HSE06 predicts that Pt_Al in α-Al2O3 (charge -2, spin 1/2, about C1 symmetry, nucleus: O with 4 Al at 1.86 to 2.01 Å, 2.9 Å from the atom with the most spin) (remark: this charge is never the stable one) has a principal ¹⁷O hyperfine value (smallest in size) of -15.7 MHz, a principal ¹⁷O hyperfine value (middle in size) of -15.8 MHz, a principal ¹⁷O hyperfine value (largest in size) of -26.0 MHz and a core-polarization part of the isotropic ¹⁷O hyperfine coupling of 2.28 MHz.

HSE06 predicts that Ca_Hf–N_O in monoclinic HfO2 [P2_1/c] (charge +1, spin 1, on the O site with 3 Hf at a mean 2.08 Å, about C1 symmetry, nucleus: O with 3 Hf at 2.07 to 2.12 Å, 2.55 Å from the atom with the most spin) has a principal ¹⁷O hyperfine value (smallest in size) of -3.69 MHz, a principal ¹⁷O hyperfine value (middle in size) of -3.84 MHz, a principal ¹⁷O hyperfine value (largest in size) of -19.2 MHz and a core-polarization part of the isotropic ¹⁷O hyperfine coupling of 4.10 MHz.

HSE06 gives F_O–V_Mg in rocksalt MgO (charge 0, spin 1/2, about C4v symmetry, nucleus: O with 6 Mg at 2.08 to 2.14 Å, 2.94 Å from the atom with the most spin, mean of 4 alike) (remark: HSE06, which gave the structure, may spread the hole too far) a principal ¹⁷O hyperfine value (smallest in size) of 2.79 MHz, a principal ¹⁷O hyperfine value (middle in size) of 2.82 MHz, a principal ¹⁷O hyperfine value (largest in size) of -12.0 MHz and a core-polarization part of the isotropic ¹⁷O hyperfine coupling of 3.96 MHz.

HSE06 predicts that Os_Zr in m-ZrO2 (charge +3, spin 1/2, about C1 symmetry, nucleus: O with 1 Os at 1.94 Å and 3 Zr at 2.25 to 2.41 Å, 1.94 Å from the atom with the most spin) has a principal ¹⁷O hyperfine value (smallest in size) of 4.28 MHz, a principal ¹⁷O hyperfine value (middle in size) of 9.36 MHz, a principal ¹⁷O hyperfine value (largest in size) of -24.3 MHz and a core-polarization part of the isotropic ¹⁷O hyperfine coupling of 5.80 MHz.